Calculated properties

[r2SCAN+rVV10] strontium bismuth sulfide (Sr3BiS4) (I4/mmm): ε_2^inter(3 eV) = 0.33, ε_2^inter(5 eV) = 6.5
[r2SCAN] intermetallic Hf4MnRu3 (Pmmm): mean Bader charge on hafnium atoms = 1.47 e, mean Bader charge on manganese atoms = -0.95 e, mean Bader charge on ruthenium atoms = -1.64 e
[r2SCAN] Pt6Si5 (P21/m): stiffness matrix element C46 = 8.6 GPa
[HSE06] Rb2BaO2 (P-3m1): computed band gap E_g = 2.41 eV
[r2SCAN] intermetallic MgNb2Co2 (P4/mbm): electric field gradient (EFG) V_zz at magnesium nuclei = 1.04 ×10²¹ V/m², quadrupole asymmetry parameter for magnesium = 0.00, absolute value of the nuclear quadrupole coupling constant of magnesium = 4.99 MHz, highest ν_NQR(Mg) = 1.50 MHz, electric field gradient (EFG) V_zz at niobium nuclei = 6.07 ×10²¹ V/m², quadrupole asymmetry parameter for niobium = 0.62
[HSE06] zirconium tin sulfide (ZrSnS2) (P63/mmc): computed band gap E_g = 0.00 eV
[r2SCAN+U shifted to the HSE06 gap] RaSr2Mn2Si4O14 (C2): photon energy at which the direct absorption coefficient reaches 1 μm⁻¹ = 3.57 eV, computed absorption onset relative to the band gap = 0.06 eV, photon energy at which the direct absorption coefficient reaches 10 μm⁻¹ = 4.59 eV, absorption coefficient at 589 nm from direct transitions = 0.00 per μm, ideal PCE at 0.5 μm absorber thickness (direct transitions only) = 0.5 %
[r2SCAN+rVV10] rubidium potassium indium bromide (Rb2KInBr6) (P21/c): per-atom electron population of the occupied Rb(4p) states = 6.0, occupied Rb 4p band center relative to the valence band maximum = -8.84 eV, per-atom electron population of the occupied K(3p) states = 6.0, occupied K 3p band center relative to the valence band maximum = -11.68 eV, per-atom electron population of the occupied In(5s) states = 0.9, occupied In 5s band center relative to the valence band maximum = -5.22 eV